Compound; Space group; System; Method; Remark; Result
O vacancy with extra SH, near the a-SiO2/a-InGaZnO4 interface; -; d_int = 1.3 Å (in a-InGaZnO4, from interface #1); HISS; "one site in one model; a lower structure may be missing; the passivant doesn't stay bonded at the defect; includes a wider rearrangement of the stack; an unsure charge correction; not checked against measurements"; "passivation reaction energy (negative if exothermic) exchanging atoms with orthorhombic S8 and H2 molecules (Fermi level at mid-gap of amorphous InGaZnO4) -2.60 eV; passivation reaction energy (negative if exothermic) from H2S, releasing 1/2 H2 (Fermi level at mid-gap of amorphous InGaZnO4) -2.10 eV"
TaN; P-6m2; Pd on N's site, rich limits set by the pure elements or spontaneous vacancies, ignoring other compounds; PBEsol on r2SCAN geometries; not checked against measurements; "solution energy (Ta-rich, Pd from bulk Pd) 7.42 eV; solution energy (N-rich, Pd from bulk Pd) 10.09 eV"
reaction [TaO(C3H2O4)(OH)2(H2O)]⁻(aq) ⇌ [TaO(C3H2O4)(OH)3]²⁻(aq) + H⁺(aq); -; ligand, in any protonation state: malonate; DLPNO-CCSD(T)/CBS//B3LYP-D4 plus ωB97M-V/SMD solvation with no outer waters and a literature proton hydration energy; "the same calculation in ωB97M-V/SMD missed its lab check; the method's mean absolute error on like measurements is 4.4 log units"; pKa at 25 °C 9.7
bare Mo(110); -; "C atom (bonded to H and 2 C, and to Mo of the surface; C-C 1.47 Å, C-surface Mo 2.25 Å; one of 2 alike) of intact adsorbed (benzene)(1,3-cyclohexadiene)ruthenium, coverage 0.89 per nm²"; PBEsol ΔSCF on r2SCAN+rVV10 geometries; "not checked against measurements; partly dissociated, with a bond stretched by over 18%"; core-level C 1s binding-energy shift (relative to C bonded to H, 2 C and Ru in gaseous Ru(C6H6)(chd), a mean over 6 such atoms, after adding the adsorbate-free surface's work function) -1.76 eV
loss of one F atom from adsorbed AlHF to the surface, forming AlH* and F*, on Al-terminated NiAl(100); -; -; harmonic transition-state theory on r2SCAN+rVV10//rev-vdW-DF2; the same calculation in rev-vdW-DF2 missed its lab check on barriers; "log10 of the forward rate constant in s⁻¹ (200 °C) 6.6; log10 of the forward rate constant in s⁻¹ (300 °C) 7.5; log10 of the forward rate constant in s⁻¹ (400 °C) 8.2; log10 of the backward rate constant in s⁻¹ (300 °C, per site at unit coverages) 5.0"
a shorted capacitor of wurtzite ZnO (0001) between RhAl(110) electrodes; -; 8 cation planes thick, CsCl-type RhAl strained to fit the film, abrupt single-domain model; PBEsol on r2SCAN+rVV10 geometries; "not checked against measurements; the electrode is strained by up to 6.0%; carriers spilled into the film in r2SCAN+rVV10, so barriers and fields reflect a pinned band edge, not the interface"; out-of-plane electric field in the film (negative if it opposes the polarization) 5.5 MV/cm
amorphous In-Ga oxide (In:Ga = 1:5); -; "Ga atom (bonded to 4 O; 3.02 Å from the defect) at an O vacancy holding one H (charge -1; as H on metal; the missing O was bonded to 3 Ga; nearest metals Ga at 1.7 Å, Ga at 1.8 Å, Ga at 2.2 Å, In at 3.2 Å and Ga at 3.4 Å)"; LAK on r2SCAN geometries; "such values missed their lab check; a learned potential made the glass; metals trap two of the electrons, and in HSE06 such forms are almost never as stable as charge +1"; quadrupole coupling C_Q of ⁷¹Ga 14.9 MHz
a-Ga-Zn-O (cation ratio Ga:Zn = 1:5); -; "O atom (bonded to 4 Zn; 3.94 Å from the defect) at an O vacancy holding one H (charge +1; as H on metal; the missing O was bonded to 1 Ga and 3 Zn; nearest metals Zn at 1.9 Å, Ga at 2.0 Å, Zn at 2.0 Å, Zn at 2.4 Å and Zn at 3.1 Å)"; LAK on r2SCAN geometries; "such values missed their lab check; a learned potential made the glass"; quadrupole coupling C_Q of ¹⁷O 2.13 MHz
monoclinic ZrO2; P21/c; Cl on O's site next to Sr on Zr's site, charge +3, on the O site with 3 Zr at 2.05 to 2.16 Å; r²SCAN; such values missed their lab check, which had only other elements; "initial-state Zr 3d binding-energy shift from the perfect crystal (one atom 2.7 Å from the defect's centre) 0.60 eV; initial-state Zr 3d binding-energy shift from the perfect crystal (one atom 3.4 Å from the defect's centre) 0.63 eV; initial-state Zr 3d binding-energy shift from the perfect crystal (one atom 3.5 Å from the defect's centre) 0.56 eV; initial-state Zr 3d binding-energy shift from the perfect crystal (one atom 3.8 Å from the defect's centre) 0.62 eV"
Fe_Ti at the 180° (110) domain wall in tetragonal PbTiO3; -; a and b constrained to SrTiO3 substrate values, total defect charge q = -1, defect at x, y, z = (0.5, 0.5, 0.5) in the non-polar parent phase cell, one per 91 Å² of wall area; LDA on r2SCAN+rVV10 geometries; "not checked against measurements; uncorrected for its images' field, which can attract the wall"; "binding energy to the wall (positive if they attract) 0.020 eV; size of its energy difference between the two domains 0.001 eV"
H2O(ads) → OH(ads) + H(ads) on acetylacetonate-covered Ir(211) (1.6 ligands/nm²); -; 1.82 nm² cell, acac: acetylacetonate; r2SCAN+rVV10//rev-vdW-DF2; "the same calculation in rev-vdW-DF2 missed its lab check on clean surfaces' barriers; the layer has a lower arrangement that the search missed; counts from the reactant's rearranged layer; the top may be too high, as its layer is in a higher form than the reactant's; the search may have missed a lower arrangement of the layer; the clean surface's cell may differ in width"; energy of the transition state less that on the clean surface, both relative to the gas 0.01 eV
a-SiO2 surface at a coverage of 4.1 OH/nm²; -; "band of the bend of CH bonded to two C and Ru (mixed with the C-C stretch of CH bonded to two C and Ru; the highest in wavenumber of 4 such; 2 modes per cell) at the reacting site before the step O-H* + O-Ru(C5H5)* → (O)2Ru* + CpH (earlier: RuCp2 binds at O-H and loses Cp as CpH), cell covering 1.5 square nanometres"; GGA-PBEsol; "such values missed their lab check in r2SCAN+rVV10; one small patch, and a learned potential made the glass"; harmonic wavenumber (intensity-weighted mean) 1381 cm-1
gaseous SbH(NEtMe)2; -; name: bis(ethylmethylamido)hydridoantimony; ωB97X-D3(BJ); -; "Hirshfeld charge on the Sb atom 0.36 e; Hirshfeld charge on the lone H on the central Sb -0.07 e; Hirshfeld charge on each ethylmethylamido ligand -0.15 e"
H_int in a-InGaSnZnO, In:Ga:Sn:Zn = 2:1:1:2; -; S4 (145-atom structural model); DD-PBE0 + transition-state theory with r2SCAN prefactors; "a learned potential made the glass; the activation energy is too high, to judge by measurements on In-Ga-Zn oxides"; "activation energy of the defect's diffusivity (charge +1, 100 to 400 °C) 1.26 eV; log10 of the diffusivity's Arrhenius prefactor in cm²/s (charge +1, 100 to 400 °C) -1.5"
wurtzite aluminum nitride; -; vacancy–gallium defect pair (VAl–GaAl), charge 0, spin 3/2, about Cs symmetry, nucleus: Al with 4 N at 1.86 to 1.89 Å, 1.86 Å from the atom with the most spin, mean of 2 alike, the lower in isotropic coupling's size of 2 such; HSE; the isotropic part lacks core polarization; "principal ²⁷Al hyperfine value (smallest in size) -7.23 MHz; principal ²⁷Al hyperfine value (middle in size) -8.35 MHz; principal ²⁷Al hyperfine value (largest in size) -8.45 MHz"
InGaZnO4 with an amorphous structure; -; reaction Ga-O + NH3 → Ga-NH2 + H-O of one molecule with one Ga-O bond, at a 1.84 Å scissile bond chosen as representative, where the attacked gallium has 4 O ligands and the leaving oxygen binds 2 Ga and 1 Zn at 118° and 122° to the bond; r2SCAN on r2SCAN+rVV10 geometries; "barely checked against measurements; a learned potential made the glass; other bonds change too; probably about 0.2 eV too low, to judge by coupled cluster on molecules; the search is unsure in glasses with a metal; includes the molecule's move from another atom, where it may react more easily; the attacked bond doesn't fully break"; activation barrier (from the molecule's lowest state beside the bond) 1.82 eV
wurtzite gallium nitride; -; indium–fluorine defect pair (InGa–FN), charge +1, spin 1/2, about Cs symmetry, nucleus: F with 3 Ga at 2.06 to 2.10 Å, part of the defect, 2.56 Å from the atom with the most spin; r2SCAN on HSE06 geometries; "this charge is never the stable one; in a test radical the isotropic part was over 25% off the all-electron value"; "isotropic ¹⁹F hyperfine coupling a 1478 MHz; axial ¹⁹F hyperfine coupling b (A∥ = a + 2b) 108 MHz"
cubic silicon; Fd-3m, No. 227; Ir substituting for Si at the Lomer dislocation, Burgers vector 1/2⟨110⟩, line along ⟨110⟩, glide plane (001), core structure: 5/7 ring, one defect per 15.4 Å of line; r²SCAN; "this method missed its lab check; may be much too strong, as the cell's other dislocations add to the shear; the crystal between the cell's cores is strongly sheared"; "binding energy to the dislocation (positive if they attract, Fermi level 0.21 eV above the valence band) 0.37 eV; binding energy to the dislocation (positive if they attract, Fermi level 0.54 eV above the valence band) 0.93 eV"
cubic gallium phosphide; -; substitutional rhodium impurity at the gallium site (RhGa), overall spin moment 2 μB when the defect charge is 0, 3 μB when it is -1, metastable arrangement when it is 0; r2SCAN + one-dimensional multiphonon theory with HSE06 coupling; "from an extrapolated curve; other routes probably dominate; such values missed their lab check badly, and real capture can be far faster"; direct multiphonon capture cross-section at 300 K (hole capture at charge -1) 2.8e-21 cm²
MoP; P-6m2; interstitial N, under 1 bar each of NH3 and H2, if no compound forms; PBEsol on rescaled r2SCAN geometries; not checked against measurements; "log10 of the solubility in N atoms per host atom (100 °C) -45.4; log10 of the solubility in N atoms per host atom (400 °C) -24.7; log10 of the solubility in N atoms per host atom (800 °C) -15.0"
HfSiO4; I41/amd; Cu on Hf's site, charge 0, spin 3/2, about Cs symmetry, nucleus: Cu with 6 O at 1.98 to 2.18 Å, part of the defect and with the most spin; DD-PBE0 on HSE06 geometries; "transition-metal guests' couplings missed their lab check; a lower, rearranged state exists; the ground state is unsure; much of the isotropic part may be the PAW potential's error; the orbital term is left out, and may be large"; isotropic ⁶³Cu hyperfine coupling a -185 MHz
interstitial H near SiO2 on Si-strained Si0.75Ge0.25(110); -; 9.5-Å depth in Si0.75Ge0.25 relative to interface 2, 2 Si first neighbours at q = +1 versus 1 at q = -1; HSE; one site in one model; "net spin moment (charge state +1) 0.00 μB; length of the H atom's shortest bond, to Si (charge state +1) 1.595 Å; intrinsic atomic orbital (IAO) charge of the H atom (charge state +1) -0.13 e"
a-In-Zn-O (cation ratio In:Zn = 1:5); -; O atom (bonded to 1 In and 3 Zn at 1.88 to 2.15 Å), defect-free quenched configuration #6; r2SCAN with semicore states; "such values missed their lab check; a learned potential made the glass"; quadrupole coupling C_Q of ¹⁷O 2.25 MHz
intermediate formed during F⁻-induced Sn–O scission of the SnO2 model cluster Sn(OH)3-OSn(OH)3 in water; -; "4 further explicit waters, etchant at 1 mol/L, a path on which the metal first binds the new group; at this point: with the bond whole and a new group other than water on the metal"; ωB97M-V/SMD//B3LYP-D4; -; "Sn-O Wiberg bond order (bond to the leaving group) 0.42; intrinsic atomic orbital charge on the central Sn 1.98 e; intrinsic atomic orbital charge on the leaving O -0.85 e; Sn-F Wiberg bond order (new bond) 0.41"